Within r2SCAN+rVV10, orthorhombic CI$_{3}$F [Pnma, #62] (pressure: 4.5 GPa) (remark: doubtful) is found to have a m$_{e}$* of 1.19 m₀.
L10 TiIr was studied in DFT (r2SCAN), where its DOS within ~0.2 eV of E$_{F}$ equals 0.881 states/eV per atom and its ⟨v$_{F}$⟩ equals 4.498 10⁵ m/s.
SbGaN2 [P-3m1] (on the lattice of AlGaN2) was studied in DFT (r2SCAN), where its B$_{0}$ equals 607 GPa.
tetragonal Pd$_{5}$AuSb [P4/mmm, #123] was studied in PET-MAD-S 1.6 (machine-learned potential), where its formation energy per atom equals -0.25 eV atom⁻¹.
CaZnOTe [P63mc] was studied in MACE-MPA-0 (machine-learned potential), where its Hill shear modulus equals 22.30 GPa, its VRH Young's modulus equals 58.01 GPa, its single-crystal elastic constant C11 equals 93.80 GPa, its single-crystal elastic constant C12 equals 42.90 GPa, its single-crystal elastic constant C13 equals 25.94 GPa and its single-crystal elastic constant C33 equals 69.50 GPa.
Within DFT (r2SCAN), hexagonal Hf$_{4}$C$_{2}$AsS [P$\bar{6}$m2, #187] (ε_[0001] = +0.5%, uniaxial) is found to have a volume of 15.3 Å³/atom.
Within DFT-PBEsol, rhombohedral Ti$_{2}$Nb$_{2}$C$_{3}$ [R$\bar{3}$m, #166] is found to have a single-crystal elastic constant C33 of 334.2 GPa, a single-crystal elastic constant C44 of 50.47 GPa, a Poisson's ratio ν$_{H}$ in the Hill approximation of 0.304, a polycrystalline longitudinal sound velocity of 7.302 km/s, a v$_{t}$ (polycrystal) of 3.876 km/s and a Debye characteristic temperature from elastic data of 566.8 K.
Within DFT (r2SCAN), trigonal ordered Zr$_{0.5}$Hf$_{0.5}$N [P3m1, #156] (at the lattice parameters of ZrTiN$_{2}$) is found to have a DOS within ~0.4 eV of E$_{F}$ of 0.262 states/eV per atom.
Within DFT-PBEsol, monoclinic LiAgBi$_{2}$Se$_{4}$ [P2/m, #10] (remark: doubtful: the gap is so narrow that the bands may be inverted) is found to have a harmonic mean of the directional hole effective masses of 0.331 m₀.
Within hybrid DFT (HSE06), monoclinic Pb$_{4}$CdS$_{2}$Te$_{3}$ [Cm, #8] (pressure: 1 GPa) is found to have a calculated bandgap energy of 0.88 eV.
monoclinic Ga$_{6}$As$_{5}$Sb [Pm, #6] was studied in DFT (r2SCAN), where its volume equals 23.8 Å³/atom.
triclinic C$_{16}$H$_{14}$IN$_{3}$O$_{2}$ [P1, #1] was studied in r2SCAN+D3(BJ) (remark: doubtful), where its m$_{e}$* equals 6.46 m₀.